First-principles data

Crystal  Case  Theory  Remark  Co 2p3/2 CLS relative to the substrate component [eV]  Co 2p3/2 XPS shift due to initial-state effects, measured from the substrate's own peak [eV]  Final-state relaxation term in BE(Co 2p3/2) − BE(substrate Co 2p3/2) [eV]
pristine Co(0001)  surface Co atom (bonded to 9 Co, and to F of the adsorbate; 0.1 Å above the adsorbate-free surface's top heavy atom; one of 4 alike) beside reacted F2 (split into 2 × F (on Co)), adsorbate coverage of 1.19 per nm²  r²SCAN ΔSCF on r²SCAN+rVV10 geometries  its lab check passed, but had no case like this; other products may be lower; about the mean of a spin-split line  -0.11  -0.16  0.05